Cu1 Y2 Zn1 (space group P4/mmm, No. 123) was studied in PBEsol, where its volume equals 20.9 Å³ per atom.
Ga4 In1 Mg1 S8 (space group F-43m, No. 216) was studied in LAK, where its density of states within about 0.4 eV of the Fermi level equals 0.182 states/eV per atom.